Q: What does DFT-HSE06 give for Tl3TmSb2Se6 (space group C2/m) (remark: 4f levels left out)?
A: The calculated bandgap energy is 1.1 eV.

Q: What does DFT-r2SCAN give for Sn<sub>3</sub>Pt<sub>4</sub>TiLa<sub>2</sub> (space group P-4m2, tetragonal)?
A: The logarithmic volume derivative of the magnetic moment is 2.08 and the B is 119 GPa.